| Formula | System | Theory | Remark | Result |
|---|---|---|---|---|
| a free-standing (001) film of 2 cation layers cut from polar orthorhombic (Pca21) ZrO2 | polar axis c, in-plane lattice relaxed, with areas as cut, bare, faces named by its polarization as cut | r2SCAN+rVV10 | not checked against measurements; the film left that phase as it relaxed, and what it became depends on the search | average metal–oxygen bond distance for O bonded to 2 cations at the positively poled surface 1.96 Å; average Bader charge of O_2c on the P+ surface -1.23 e; average metal–oxygen bond distance for O bonded to 4 cations at the positively poled surface 2.23 Å; average Bader charge of O_4c on the P+ surface -1.38 e |
| free-standing HfO2 slab (parent phase: polar orthorhombic Pca21, orientation: (010), cation layers: 6) | polar axis c, 2×1 cell, bare | r2SCAN+rVV10 | not checked against measurements | average bond length of 2-fold coordinated O at the surface with the lower vacuum level 1.96 Å; average QTAIM atomic charge of O coordinated to 2 cations at the surface with the lower vacuum level -1.22 e; average bond length of 3-fold coordinated O at the surface with the lower vacuum level 2.12 Å; average QTAIM atomic charge of O coordinated to 3 cations at the surface with the lower vacuum level -1.34 e; average bond length of 4-fold coordinated O at the surface with the lower vacuum level 2.21 Å; average QTAIM atomic charge of O coordinated to 4 cations at the surface with the lower vacuum level -1.37 e |
| freestanding Hf0.5Zr0.5O2 membrane with (112) faces and 8 cation layers, derived from the tetragonal P42/nmc polymorph | indexed on a 3.6 × 3.6 × 5.2 Å cell, Hf and Zr in alternate planes, bare | r2SCAN+rVV10 | not checked against measurements; the film left that phase as it relaxed, and what it became depends on the search | mean bond distance from surface O to its 2 nearest-neighbor cations 2.00 Å; avg. Bader charge of surface O (CN = 2) -1.26 e; mean bond distance from surface O to its 3 nearest-neighbor cations 2.11 Å; avg. Bader charge of surface O (CN = 3) -1.31 e |